Al at the Σ7 (0001) twist grain boundary in hcp Ru, substituting for Ru 3.2 Å from the boundary plane, one solute atom per 1.33 nm²
functional: r2SCAN
remark: this method missed its lab check
segregation energy from a substitutional site in bulk Ru (negative if bound): 0.09 eV